RbNa2H3 [Immm]; rSCAN; hole effective mass (harmonic mean over directions): 1.786 m0
MgZn3S2Te2 [R3m]; LDA (remark: doubtful: the gap is so narrow that the bands may be inverted); hole effective mass (harmonic mean over directions): 0.257 m0
Rb2AcBiS4 [P2/m]; PBEsol; hole effective mass (harmonic mean over directions): 0.733 m0; GH: 21.65 GPa; Hill Young's modulus EH: 54.88 GPa; Voigt-Reuss-Hill Poisson ratio ν_VRH: 0.267; longitudinal wave velocity of the polycrystalline aggregate: 3.657 km/s
HfZr4S10 [C2/m]; r2SCAN+rVV10; hole effective mass (harmonic mean over directions): 0.789 m0
In5As3S3 [Pmm2]; PBEsol (remark: doubtful: the gap is so narrow that the bands may be inverted); hole effective mass (harmonic mean over directions): 0.096 m0
HfSiC2 [R3m]; SCAN+rVV10 (remark: doubtful); hole effective mass (harmonic mean over directions): 1.069 m0
Ca4ClF3At4 [I-42m]; r2SCAN+D3(BJ) (remark: doubtful); hole effective mass (harmonic mean over directions): 0.766 m0
Al3GaP2Bi2 [C2]; r2SCAN; hole effective mass (harmonic mean over directions): 0.198 m0; Al2PBi–Ga2PBi mixing energy (I-42d endmembers as reference): 2.640 meV atom⁻¹
Zn6S5Te [Cm]; PBEsol; hole effective mass (harmonic mean over directions): 0.310 m0; GH: 32.06 GPa; Hill Young's modulus EH: 83.71 GPa; Voigt-Reuss-Hill Poisson ratio ν_VRH: 0.305; longitudinal wave velocity of the polycrystalline aggregate: 4.997 km/s
RbCsZnO2 [I4mm]; N12 (remark: doubtful); hole effective mass (harmonic mean over directions): 2.110 m0
TiAs2O6F2 [P-3m1]; rVV10 (remark: doubtful); hole effective mass (harmonic mean over directions): 2.099 m0
Cs2Ge2BrCl5 [Cm]; LDA; hole effective mass (harmonic mean over directions): 0.905 m0